1. CsCl-type CaCd: PBEsol room-temperature resistivity 11.1 μΩ·cm
2. trigonal Zr3CN2 (P-3m1, trigonal): r²SCAN room-temperature resistivity 15.8 μΩ·cm
3. rhombohedral Li2PdH (R-3m, rhombohedral): r²SCAN room-temperature resistivity 4.9 μΩ·cm
4. hexagonal NaHg2 (P6/mmm, hexagonal): r²SCAN room-temperature resistivity 22.8 μΩ·cm
5. Ti2GaC MAX phase (P6_3/mmc, hexagonal): PBEsol room-temperature resistivity 13.6 μΩ·cm
6. tetragonal TiNb2Au2 (I4mm, tetragonal): PBEsol room-temperature resistivity 32.7 μΩ·cm
7. LaNi2B2C (I4/mmm): r²SCAN room-temperature resistivity 16.9 μΩ·cm
8. Ni3CdInS2 (R-3m): PBEsol room-temperature resistivity 18.2 μΩ·cm